First-principles data

r2SCAN run on Ti2GaAl (space group P4/mmm) finished: minimum gallium–aluminum bond distance d_min = 2.79 Å, first-neighbor distance r(Ti–Ti) = 2.79 Å
r2SCAN run on Sc4CuC2Sb (space group P-6m2) finished: minimum scandium–carbon bond distance d_min = 2.27 Å, minimum scandium–copper bond distance d_min = 2.79 Å, minimum scandium–antimony bond distance d_min = 3.11 Å
r2SCAN run on YMgIr2Ga2 (space group P-3m1) finished: minimum iridium–gallium bond distance d_min = 2.51 Å, minimum magnesium–iridium bond distance d_min = 2.75 Å, minimum yttrium–gallium bond distance d_min = 3.09 Å
r2SCAN run on Sc10Si3Sb3 (space group P-62m) finished: minimum scandium–silicon bond distance d_min = 2.76 Å, first-neighbor distance r(Sc–Sc) = 2.80 Å, minimum scandium–antimony bond distance d_min = 2.81 Å
r2SCAN+rVV10 run on GdAt3 (space group R-3) finished: minimum gadolinium–astatine bond distance d_min = 3.14 Å
r2SCAN run on BaPt6B4 (space group P-3m1) finished: first-neighbor distance r(B–B) = 1.83 Å, minimum platinum–boron bond distance d_min = 2.19 Å, minimum barium–platinum bond distance d_min = 3.39 Å
r2SCAN run on Cr4Ga (space group I4/m) finished: first-neighbor distance r(Cr–Cr) = 2.56 Å, minimum chromium–gallium bond distance d_min = 2.62 Å
r2SCAN run on LaAu2GaAl (space group P4/nmm) finished: minimum gold–aluminum bond distance d_min = 2.51 Å, minimum gold–gallium bond distance d_min = 2.63 Å, minimum lanthanum–gold bond distance d_min = 3.38 Å
r2SCAN run on La6Al7 (space group R-3m) finished: first-neighbor distance r(Al–Al) = 2.87 Å, first-neighbor distance r(La–La) = 3.08 Å
r2SCAN run on K2CaCd2O4 (space group C2/m) finished: minimum cadmium–oxygen bond distance d_min = 2.08 Å, minimum calcium–oxygen bond distance d_min = 2.42 Å, minimum potassium–oxygen bond distance d_min = 2.65 Å
r2SCAN run on Rb2ReH9 (space group P-62m) finished: minimum rhenium–hydrogen bond distance d_min = 1.67 Å, minimum rubidium–hydrogen bond distance d_min = 2.81 Å
r2SCAN+rVV10 run on AlIrBr6 (space group C2) finished: minimum iridium–bromine bond distance d_min = 2.49 Å, minimum aluminum–bromine bond distance d_min = 2.50 Å
r2SCAN run on Rb2NaCdF6 (space group Fm-3m) finished: minimum cadmium–fluorine bond distance d_min = 2.12 Å, minimum sodium–fluorine bond distance d_min = 2.23 Å, minimum rubidium–fluorine bond distance d_min = 3.08 Å
r2SCAN run on CaZnAl (space group R-3m) finished: minimum zinc–aluminum bond distance d_min = 2.70 Å, first-neighbor distance r(Al–Al) = 2.81 Å, minimum calcium–zinc bond distance d_min = 3.14 Å, minimum calcium–aluminum bond distance d_min = 3.26 Å
r2SCAN run on β-Cu5O2(SeO3)2Cl2 finished: minimum selenium–oxygen bond distance d_min = 1.69 Å, minimum copper–oxygen bond distance d_min = 1.92 Å, minimum copper–chlorine bond distance d_min = 2.26 Å
r2SCAN run on V2RhIr (space group Amm2) finished: first-neighbor distance r(V–V) = 2.35 Å, minimum vanadium–iridium bond distance d_min = 2.63 Å, minimum vanadium–rhodium bond distance d_min = 2.63 Å